The reaction O-[C3H9Si]* + AlHMe2 → O-AlHMe* + [C3H9Si]Me (AlHMe2 = hydridodimethylaluminium) at a full inhibitor layer of (dimethylamino)trimethylsilane (bound by SiMe3(NMe2) + H* → SiC3H9* + C2H7N; 2.8 per nm²), less one molecule per cell, on amorphous SiO2 with 4.1 OH per 100 Å² of surface (10 Pa gas pressure, 1.45 nm² cell) was studied in transition-state theory on ωB97M-V//r2SCAN+rVV10 (remark: not checked against measurements; one patch of a glass that a learned potential made; the slab has a lower form; with estimated vibrations), where its log10 of the rate constant of the reaction from the adsorbed state in s⁻¹ (250 °C) equals -2.9. Within transition-state theory on optB88-vdW//r2SCAN+rVV10, the reaction CCTBA → Co2(CO)5(C6H10)* + CO* (CCTBA = dicobalt hexacarbonyl tert-butylacetylene) at a full inhibitor layer of butanethiol (bound by BuSH → C4H9S* + ½ H2; 5.6 per nm²), less one molecule per cell, on clean TiN(100) (10 Pa gas pressure, 1.78 nm² cell) (remark: not checked against measurements; from a constrained structure, not a true saddle; its electronic state is in doubt; the reference layer relaxed to a lower form; with estimated vibrations) is found to have a log10 of the rate constant of the reaction from the adsorbed state in s⁻¹ (250 °C) of -34.2. The reaction SiH2(NEt2)2 → C8H21N2Si* + H* (by C-H scission; SiH2(NEt2)2 = bis(diethylamino)silane) at a full inhibitor layer of butanethiol (bound by BuSH → C4H9S* + ½ H2; 5.7 per nm²), less one molecule per cell, on clean Ru(0001) (10 Pa gas pressure, 1.57 nm² cell) was studied in transition-state theory on optB88-vdW//r2SCAN+rVV10 (remark: not checked against measurements; an unconfirmed saddle; with estimated vibrations), where its log10 of the rate constant of the reaction from the adsorbed state in s⁻¹ (250 °C) equals -0.7. The reaction HfCl4 → HfCl3* + Cl* at a full inhibitor layer of HCOOH (bound by HCOOH + OH* → CHO2* + H2O; 6.7 per nm²) on amorphous HfO2 with 6.7 OH per nm² (1.19 nm² cell, gas at 10 Pa) was studied in transition-state theory on r2SCAN+rVV10 (remark: not checked against measurements; from a constrained structure, not a true saddle; one patch of a glass that a learned potential made; other bonds change too; with estimated vibrations), where its log10 of the rate constant of the reaction from the adsorbed state in s⁻¹ (250 °C) equals -4.5. Within transition-state theory on optB88-vdW//r2SCAN+rVV10, the reaction Mo(NtBu)2(NMe2)2 → Mo(NtBu)2(NMe2)* + NMe2* (Mo(NtBu)2(NMe2)2 = bis(tert-butylimido)bis(dimethylamido)molybdenum) at a full inhibitor layer of butanethiol (bound by BuSH → C4H9S* + ½ H2; 6.1 per nm²) on bare W(110) (1.48 nm² cell, gas at 10 Pa) (remark: not checked against measurements; a surface atom is drawn up, over an unknown barrier; from a constrained structure, not a true saddle; with estimated vibrations) is found to have a log10 of the rate constant of the reaction from the adsorbed state in s⁻¹ (250 °C) of -78.4. Within transition-state theory on rev-vdW-DF2//r2SCAN+rVV10, the reaction Co(CO)3(NO) → Co(CO)2(NO)* + CO* at a full inhibitor layer of butanethiol (bound by BuSH → C4H9S* + ½ H2; 6.1 per nm²) on clean Cu(111) (10 Pa gas pressure, 1.48 nm² cell) (remark: not checked against measurements; from a constrained structure, not a true saddle; the inhibitors move aside, over an unknown barrier; with estimated vibrations) is found to have a log10 of the rate constant of the reaction from the adsorbed state in s⁻¹ (250 °C) of -24.5. Within transition-state theory on optB88-vdW//r2SCAN+rVV10, the reaction Hf(NMe2)4 → Hf(NMe2)3* + NMe2* (Hf(NMe2)4 = tetrakis(dimethylamido)hafnium) at a full inhibitor layer of butylphosphonic acid (bound by BuPO3H2 → PC4H10O3* + ½ H2; 5.4 per nm²) on clean Co(0001) (10 Pa gas pressure, 1.47 nm² cell) (remark: not checked against measurements; a surface atom is drawn up, over an unknown barrier; from a constrained structure, not a true saddle; the top may be a constrained point on the way into the layer; with estimated vibrations) is found to have a log10 of the rate constant of the reaction from the adsorbed state in s⁻¹ (250 °C) of -38.6. The reaction MoH2(C5H5)* + H2 → MoH3* + CpH on amorphous Si3N4 with 4.3 NH2 and 4.3 NH per nm², carrying the product of N-H* + MoCp2H2 → N-MoH2(C5H5)* + CpH (10 Pa gas pressure, 1.16 nm² cell) was studied in transition-state theory on HSE06-D3(BJ)//r2SCAN+rVV10 (remark: not checked against measurements; a lower path may exist; includes a rearrangement of the surface; its edge-sharing tetrahedra may be unusually reactive; one patch of a glass that a learned potential made; the slab has a lower form; with estimated vibrations), where its log10 of the rate constant of the reaction from the adsorbed state in s⁻¹ (250 °C) equals 6.8.